Compound; Symmetry; Case; Theory; Remark; Result
bare ruthenium(0001); -; "reaction HfCl4 → HfCl3* + Cl* at a full inhibitor layer of benzenethiol (bound by PhSH → C6H5* + S* + ½ H2; 1.9 per nm²), less one molecule per cell,, 1.57 nm² cell, gas at 10 Pa"; transition-state theory on optB88-vdW//r2SCAN+rVV10; "not checked against measurements; with estimated vibrations"; "Arrhenius activation energy of the reaction from the adsorbed state at 250 °C 0.33 eV; log10 of the rate constant from the adsorbed state in s⁻¹ at 250 °C 10.0; log10(k_rev/s⁻¹) at 250 °C 9.1; log10 of the one-way (forward) rate per site in s⁻¹ at 250 °C, with no reverse reaction 4.1"
one Sn atom filling a single Si vacancy in the uppermost plane of the Co/Si-terminated CoSi2 (110) facet; -; -; BEEF-vdW on rescaled rev-vdW-DF2 geometries; the same calculation in rev-vdW-DF2 missed its lab check on pure metals; "E_f(Sn_Si) with μ_Sn from solid α-Sn and μ_Si from solid Si -0.06 eV; energy of the impurity at this site relative to the same kind of site 3.8 Å deep (negative means more stable here) -1.78 eV"
amorphous In-Ga-Zn-O (In:Ga:Zn = 2:3:1); -; "O atom (bonded to 3 Ga; 2.95 Å from the defect) at interstitial H (charge -1; as H on metal; nearest metals In at 1.8 Å, In at 2.1 Å, Ga at 2.9 Å, In at 3.0 Å and Ga at 3.4 Å)"; LAK on r2SCAN geometries; "such values missed their lab check; a learned potential made the glass; usually not the lowest form at this charge"; ¹⁷O C_Q 5.18 MHz
InGaZnO4 with an amorphous structure; -; "In atom (bonded to 5 O; 3.91 Å from the defect) at interstitial H (charge -1; as a hydroxyl; nearest metals Zn at 2.2 Å, Ga at 2.2 Å, Ga at 2.6 Å, Zn at 2.8 Å and In at 3.1 Å)"; r2SCAN; "not checked against measurements; a learned potential made the glass; metals trap two of the electrons, and in HSE06 such forms are almost never as stable as charge +1; includes a lasting rearrangement of the glass; without the cell's charged background, about 0.2 eV higher per unit of positive charge; with the core hole its sign may differ"; "initial-state In 1s core-level shift (CLS) from the mean In binding energy in the defect-free film 0.29 eV; In 1s binding energy shift in the initial-state approximation, relative to the same atom without the defect -0.10 eV"
amorphous In-Ga-Zn oxide (In:Ga:Zn = 10:1:1); -; O atom (bonded to 4 In at 2.16 to 2.32 Å), defect-free, quenched sample 2; r2SCAN with semicore states; "such values missed their lab check; a learned potential made the glass"; ¹⁷O C_Q 2.59 MHz
wurtzite AlN containing 16.7 at.% lanthanum relative to total cations; -; (0001) film at -1% biaxial strain, one quasi-random Al40La8N48 cell; r2SCAN+rVV10; -; "average Born effective charge of Al perpendicular to the c axis 2.60 e; average Born effective charge of Al along the c axis 2.72 e; average Born effective charge of La perpendicular to the c axis 3.83 e; average Born effective charge of La along the c axis 4.00 e; average Born effective charge of N perpendicular to the c axis -2.80 e; average Born effective charge of N along the c axis -2.93 e"
InP (F-43m) with Sn on 1.56% of the In sites (3.1×10²⁰ cm⁻³); -; periodic array of neutral dopants, at the undoped r2SCAN+rVV10 lattice, no spin-orbit coupling; r2SCAN; "not checked against measurements; the band is ill-defined at some k-points; the Fermi level is uncertain; the sampled k-points may miss some valleys"; Fermi level relative to the conduction band minimum 0.852 eV
Os2Al3; No. 139; Al vacancy; RPBE + transition-state theory with r2SCAN vibrations; "the same calculation in r2SCAN missed its lab check on diffusion in compounds; uses lower magnetic states in which it wasn't relaxed"; log10 of the defect diffusivity in the basal plane in cm²/s at 300 °C -10.3
gaseous disilazane; -; N atom (bonded to H and 2 Si), isolated molecule; HSE06 ΔSCF on r2SCAN+rVV10 geometries; -; "N 1s core-electron binding energy (CEBE) relative to vacuum after calibration to a single measured line 404.32 eV; N 1s binding energy shift relative to N bonded to 3 H in gas-phase NH3 -1.20 eV"
CuAl2; No. 140; migration of the N interstitial, in the fastest direction, along [001], under 1 bar each of NH3 and H2, as if the solution stayed dilute and no compound formed; RPBE + harmonic transition-state theory on rescaled r2SCAN geometries and vibrations; "not checked against measurements; beyond the dilute limit, so only a formal value"; "log10 permeability in atoms/(m·s) at 100 °C 7.5; log10 permeability in atoms/(m·s) at 400 °C 14.7; log10 permeability in atoms/(m·s) at 800 °C 18.3"
anatase-type TiO2; -; (101) film at -1% biaxial strain, space group C2/m, the ideal anatase cell's axes; r2SCAN+rVV10; "this method missed its lab check; r2SCAN+rVV10 missed a lab check of how strain shifts anatase's soft mode"; "soft phonon frequency for polarization along a 226 cm^-1; frequency of the soft mode polarized along b 261 cm^-1; soft-mode frequency (E ∥ c) 348 cm^-1; soft-mode dielectric strength normalised to the sum over all polar phonons (E ∥ a) 0.84; fraction of the b-axis ionic permittivity due to the soft mode 0.75; relative weight of the soft mode in the phonon part of the permittivity (E ∥ c) 0.99"
reaction H2* → 2 H* on Ni-terminated δ-Ni2Si(100) (axes b < a < c); -; -; harmonic transition-state theory on RPBE//rev-vdW-DF2; -; "log10 of the forward rate constant in s⁻¹ at 200 °C 8.9; log10 of the forward rate constant in s⁻¹ at 300 °C 9.7; log10 of the forward rate constant in s⁻¹ at 400 °C 10.2; base-10 logarithm of the per-site reverse rate constant in s⁻¹ at 300 °C and unit coverages 9.6; log10 of the reaction probability per gas-surface collision at 300 °C -2.1"
(2×1)-O/Mo(110) with 1/2 ML of O at 3-fold sites; -; "reaction Hf(NMe2)4 → C8H23HfN4* + H* (by C-H scission, on the surface's metal atoms; Hf(NMe2)4 = tetrakis(dimethylamido)hafnium), 1.12 nm² cell, gas at 10 Pa"; transition-state theory on rev-vdW-DF2//r2SCAN+rVV10; "this method missed its lab check on sticking probabilities; a lower path may exist; crowded by its periodic images; other bonds change too; the adsorbed molecule has a nearly broken bond; with estimated vibrations"; "Arrhenius activation energy of the reaction from the adsorbed state at 250 °C 0.75 eV; log10 of the rate constant from the adsorbed state in s⁻¹ at 250 °C 5.4"
amorphous Ga2O3; -; "Ga atom (bonded to 4 O; 2.46 Å from the defect) at an O vacancy (charge 0; the missing O was bonded to 3 Ga; nearest metals Ga at 1.2 Å, Ga at 1.9 Å, Ga at 2.5 Å, Ga at 3.3 Å and Ga at 3.4 Å)"; HSE06 on r2SCAN geometries; "such values missed their lab check; a learned potential made the glass; includes a lasting rearrangement of the glass"; C_Q(⁷¹Ga) -16.2 MHz
electron-impact ion-pair formation from gas-phase SiFCl2I giving SiFClI⁺ and Cl⁻; -; -; PBE0-D3(BJ)//ωB97X-D3(BJ); not checked against measurements; reaction threshold energy from thermochemistry at 0 K 8.94 eV
bare tungsten(110); -; "reaction HfCp(NMe2)3 → C11H22HfN3* + H* (by C-H scission; HfCp(NMe2)3 = (cyclopentadienyl)tris(dimethylamido)hafnium) at a full inhibitor layer of diethyl sulfide (bound by Et2S → C2H5S* + C2H5*; 2.7 per nm²), 1.48 nm² cell, gas at 10 Pa"; transition-state theory on r2SCAN+rVV10; "not checked against measurements; the inhibitors move aside, over an unknown barrier; with estimated vibrations"; "Arrhenius activation energy of the reaction from the adsorbed state at 250 °C 1.37 eV; log10 A (s⁻¹), reaction from the adsorbed state, 250 °C 8.2; log10 of the rate constant from the adsorbed state in s⁻¹ at 250 °C -5.0; log10(k_rev/s⁻¹) at 250 °C 9.5; log10 of the reactive uptake coefficient at 250 °C -17.6"
amorphous SiO2; -; one Xe atom, at one cell's lowest site, centred 3.23 Å from the nearest atom of the undisturbed glass, closest contact Xe to O 3.31 Å; PBE0-D3(BJ) on r2SCAN+rVV10 geometries; "not checked against measurements; a learned potential made the glass"; incorporation energy relative to the isolated gas species (negative if bound) -0.32 eV
second intermediate formed during Si–N scission of Si(NH2)3-NHSiH3 (Si3N4 cluster model) by aqueous H3PO4; -; "3 further explicit waters, etchant at 1 mol/L, associative path; at this point: adduct"; B3LYP-D4/C-PCM; -; "d(Si–N) for the bond to the leaving group 1.726 Å; Si–O distance to the incoming group 1.675 Å; angle between the newly formed bond and the leaving-group bond 116 °"
H interstitial in amorphous In-Ga-Zn-O (In:Ga:Zn = 3:1:1); -; charge +1, as a hydroxyl whose O is bonded to Zn at 1.98 Å, In at 2.10 Å, with the next O 2.11 Å from H; r2SCAN; "a learned potential made the glass; this method's wavenumbers just missed their lab check"; "harmonic O-H stretching frequency 3616 cm^-1; bond length d(O-H) 0.973 Å; QTAIM charge of H 0.60 e"
substitutional Mg (on Ti) at the (011) twin interface in Strukturbericht C54 TiSi2; -; 0.88 solute atoms per nm², with a the shortest axis and c the longest; r2SCAN; -; "minimum Mg–Si separation 2.74 Å; minimum Mg–Ti separation 3.09 Å; QTAIM (Bader) atomic charge of the Mg solute 1.62 e; additional expansion perpendicular to the boundary plane vs. the clean boundary 0.03 Å"
Cu; Fm-3m; Ga on Cu's site next to a vacancy of Cu, in the lowest form on its migration path; PBEsol; "a rival form or path lies close; this method missed its lab check"; defect relaxation volume -1.4 Å3
wurtzite AlN co-doped with Mg (8.33% of cation sites) and Zr (8.33% of cation sites); -; (0001) film at +1% biaxial strain, one quasi-random Al40Mg4Zr4N48 cell; PBEsol; not checked against measurements; "static dielectric tensor component ε11 = ε22 at constant strain (3 ∥ c) 9.30; εzz (static, z ∥ c) at constant strain 12.41"
Sc3SnC; Pm-3m; r2SCAN structure; r2SCAN + spin-orbit coupling + Boltzmann transport with a constant mean free path; not checked against measurements; "Δρ⊥/ρ0 (orbital, averaged over three axes, Bλ = 100 T·nm) 0.24 %; Δρ⊥/ρ0 (orbital, averaged over three axes, Bλ = 1000 T·nm) 13 %; ordinary (orbital) longitudinal magnetoresistance averaged over three axes at a field–mean-free-path product of 100 T nm 0.048 %; ordinary (orbital) longitudinal magnetoresistance averaged over three axes at a field–mean-free-path product of 1000 T nm 1.6 %"
CHCCHCC adsorbed on the Al/Co-terminated CoAl(110) surface; -; -; rev-vdW-DF2; this method missed its lab check; formation energy (reference species: CH4(g), H2(g)) 5.97 eV